Calculations on Pt in an interstitial position (Pt_i) in zinc-blende gallium monoarsenide (F-43m) (charge 0, atom: As with 4 Ga at 2.43 to 2.63 Å and 1 Pt at 2.51 Å, 2.5 Å from the defect) with HSE06 ΔSCF on r2SCAN geometries (remark: such values missed their lab check; one k-point can split like atoms by about 0.3 eV) yield a change in arsenic 3d binding energy from its perfect-crystal value of -0.15 eV.